Computed values

formula & system & theory & remark & result \\
\hline
the reaction Ir(cyclo[CCH2CH2CHCHCH2CH2CH])* → Ir* + cyclo[CCH2CH2CHCHCH2CH2CH]* on Ir(111) precovered with 3.9 O per nm² & 1.03 nm² cell & harmonic transition-state theory on r2SCAN+rVV10//rev-vdW-DF2 & the same calculation in rev-vdW-DF2 missed its lab check on clean surfaces' barriers; the saddle has no imaginary mode on a rigid slab; the layer rearranges into a higher form than its reference, and a lower one may exist; the barrier may be too low, as DFT didn't follow the whole path; DFT didn't follow the whole path & log10 of the forward rate constant in s⁻¹ (200 °C) -9.1; log10 of the forward rate constant in s⁻¹ (300 °C) -5.2; log10 of the forward rate constant in s⁻¹ (400 °C) -2.5; log10 of the backward rate constant in s⁻¹ (300 °C, per site at unit coverages) 1.9 \\
reaction RuCp2* + O* → Ru(cyclo[CCHCHCHCH])(Cp)* + OH* on Ru(0001) & - & harmonic transition-state theory on RPBE//rev-vdW-DF2 & - & log10 of the forward rate constant in s⁻¹ (200 °C, per site at unit coverages) 4.8; log10 of the forward rate constant in s⁻¹ (300 °C, per site at unit coverages) 6.1; log10 of the forward rate constant in s⁻¹ (400 °C, per site at unit coverages) 7.1; log10 of the backward rate constant in s⁻¹ (300 °C, per site at unit coverages) -3.3 \\
the reaction AlH3Br* → AlH2Br* + H* on Al-terminated Al3Ta(110) & - & harmonic transition-state theory on optB88-vdW//rev-vdW-DF2 & the same calculation in rev-vdW-DF2 missed its lab check on barriers & log10 of the forward rate constant in s⁻¹ (200 °C) 11.1; log10 of the forward rate constant in s⁻¹ (300 °C) 11.5; log10 of the forward rate constant in s⁻¹ (400 °C) 11.8; log10 of the backward rate constant in s⁻¹ (300 °C, per site at unit coverages) 12.5 \\
reaction Rh(MeCp)(chd)* + O* → Rh(cyclo[CH2CHCHCHCHCH])(MeCp)* + OH* on Rh(211) & chd: 1,3-cyclohexadiene & harmonic transition-state theory on RPBE//rev-vdW-DF2 & - & log10 of the forward rate constant in s⁻¹ (200 °C, per site at unit coverages) 4.8; log10 of the forward rate constant in s⁻¹ (300 °C, per site at unit coverages) 6.3; log10 of the forward rate constant in s⁻¹ (400 °C, per site at unit coverages) 7.3 \\